Computed values

r²SCAN predicts that Al2Au3 (R-3m, rhombohedral) has a formation energy of -0.26 eV per atom.

DFT-LDA predicts that Ag2AlGaSe8Zn4 (Amm2, orthorhombic) (remark: doubtful: it includes the strain energy of another functional's geometry) has a formation energy of -0.55 eV per atom.

r2SCAN+D3(BJ)-ATM predicts that Cs2I4Te (I4/mmm, tetragonal) has a formation energy of -1.29 eV per atom.

DFT-LDA predicts that Al4Ga3InSb8 (C2, monoclinic) (remark: doubtful: it includes the strain energy of another functional's geometry) has a formation energy of -0.13 eV per atom.